Task: estimate the rev-vdW-DF2//r2SCAN+rVV10 result for the reaction O-H* + Ta(NtBu)(NMe2)3 → O-Ta(NtBu)(NMe2)2* + HNMe2 (first ligand exchange) on α-cristobalite SiO2(101) with 4.9 single silanols per nm² (1.63 nm² cell) (remark: not checked against measurements).
Answer: adsorption energy before reaction (negative if bound) -1.08 eV, reaction energy (from the separated reactants to the separated products) -1.28 eV, reaction energy (from the separated reactants to the separated products, at the best site found) -1.49 eV, reaction energy (from the separated reactants to the adsorbed products, before desorption) -2.16 eV and desorption energy of the gaseous product 0.88 eV

Q: What does rev-vdW-DF2//r2SCAN+rVV10 give for the reaction BCl3(g) → BCl2* + Cl* (dissociative adsorption; BCl2 goes to the Ge rest atom and Cl to the Ge adatom) at an adatom and the nearest rest atom (bare Ge and bare Ge) on clean Ge(111)-(2×2) adatom reconstruction (surface cell area 1.66 nm²) (remark: not checked against measurements)?
A: The adsorption energy before reaction (negative if bound) is -0.84 eV and the reaction energy (from the separated reactants to the product) is -0.69 eV.